Calculated properties

Nb2CN (P-3m1), Ta-for-Nb substitution, +2% biaxial strain in the (0001) plane, 1/18 doping / DFT (LDA) (remark: doubtful: it includes the strain energy of another functional's geometry) / substitutional energy 0.0 eV
HgS, (110) slab, about 12 Å thick, with selenium in place of the outermost sulfur / DFT (LDA) / ionisation energy 5.5 eV
FeTi2O4 (Fd-3m) / DFT-PBE (remark: doubtful) / magnetic moment per atom 0.3 Bohr magnetons per atom
ordered Ta0.5Nb0.5MoAl6 (Pmmm), neutral missing Al atom (site 2 of 6), cell size N_atoms = 32 / LAK / density of electronic states g(E) within roughly 0.4 eV on either side of the Fermi level 0.239 states/eV per atom
AlSb (Cmc2_1), neutral missing Al atom, -1% biaxial (10-10) strain, 32-atom supercell, Sb-rich conditions / PET-OMat-S+D3(BJ) (machine-learned potential) / defect formation enthalpy ΔHf 2.3 eV
BiSbS3 (Cm), 2D slab, 1-layer / PBE+D3(BJ) / electron affinity χ 5.1 eV
NiCu (Pm-3m), Ge-for-Cu substitution, 12.5% Ge doping / DFT-PBEsol / lattice parameter a 2.792 Å / doped-site bond distance d_avg, averaged over the 8 nearest neighbours 2.398 Å / per-atom volume change ΔV/V0 0.747 %
ZrO2, (010) slab, about 8 Å thick, with tin in place of the outermost zirconium / HSE06@PBE / ionisation energy 7.2 eV
ordered W0.5Mo0.5Se1.5Te0.5 (P3m1), neutral missing Se atom (site 1 of 3), cell size N_atoms = 24 / HSEsol / calculated largest energy gap near the Fermi level 0.784 eV / calculated HOMO-LUMO gap 0.784 eV
Cd5HgS3Te3 (P3m1), Sb-for-Te substitution (site 2 of 3), 1 out of 9 / DFT-PBE (remark: doubtful: the moment doesn't fit the electron count, so bands are partly filled on this k-mesh) / calculated HOMO-LUMO gap 0.000 eV
ordered Sn0.5Si0.5HfO4 (Pmmm) / DFT-HSE06 / calculated largest energy gap near the Fermi level 3.541 eV / calculated HOMO-LUMO gap 3.541 eV
InGa2N3 (Cm), Cd-for-In substitution (site 1 of 2), 1 out of 4 / PET-OMat-S (machine-learned potential) / substitutional energy 1.8 eV